Computed values

Compound & Space group & Method & Result \\
\hline
Ba$_3$MgO$_9$Pt$_2$ & P6$_3$/mmc & r2SCAN & per cent change in a-axis length for a unit-cell volume change of 1 per cent 0.34; linear strain along c (%) per 1% increase in volume 0.32 \\
Ru$_3$Sb$_2$Ti$_2$ & R3m & r2SCAN & per cent change in a-axis length for a unit-cell volume change of 1 per cent 0.32; linear strain along c (%) per 1% increase in volume 0.36 \\
AsPt$_5$Zn & P4/mmm & r2SCAN & per cent change in a-axis length for a unit-cell volume change of 1 per cent 0.29; linear strain along c (%) per 1% increase in volume 0.42 \\
STe & P1 & r2SCAN+rVV10 & per cent change in a-axis length for a unit-cell volume change of 1 per cent 0.44; axial strain ε$_b$ (%) at a volume strain of 1% 0.54; linear strain along c (%) per 1% increase in volume -0.07 \\
BaO$_5$Tb$_2$Zn & Pnma & r2SCAN & per cent change in a-axis length for a unit-cell volume change of 1 per cent 0.32; axial strain ε$_b$ (%) at a volume strain of 1% 0.29; linear strain along c (%) per 1% increase in volume 0.40 \\
Ag$_2$In$_2$S$_5$Zn & Cm & r2SCAN & per cent change in a-axis length for a unit-cell volume change of 1 per cent 0.28; axial strain ε$_b$ (%) at a volume strain of 1% 0.36; linear strain along c (%) per 1% increase in volume 0.35 \\
Bi$_2$CaSe$_4$ & R$\bar{3}$m & r2SCAN+rVV10 & per cent change in a-axis length for a unit-cell volume change of 1 per cent 0.18; linear strain along c (%) per 1% increase in volume 0.64 \\
CsGaS3 & P21/c & r2SCAN+rVV10 & per cent change in a-axis length for a unit-cell volume change of 1 per cent 0.44; axial strain ε$_b$ (%) at a volume strain of 1% 0.29; linear strain along c (%) per 1% increase in volume 0.26 \\